wurtzite AlN (P63mc), Ti on Al's site next to Zn on Al's site, charge +1, spin 1/2, about Cs symmetry, nucleus: Al with 4 N at 1.87 to 1.90 Å, 1.9 Å from the atom with the most spin, mean of 2 alike; DFT-HSE06 (remark: the isotropic part lacks core polarization); a$_{iso}$(²⁷Al): -23.7 MHz; ²⁷Al dipolar hyperfine coupling b (A$_{∥}$ = a$_{iso}$ + 2b): 0.93 MHz